Mn$_8$CN (Fm$\bar{3}$m) / DFT-HSE06 / calculated band gap: 0.00 eV
Heusler MnFe$_2$Si, -1.5% uniaxial strain along [001] / DFT-HSE06 / calculated band gap: 0.00 eV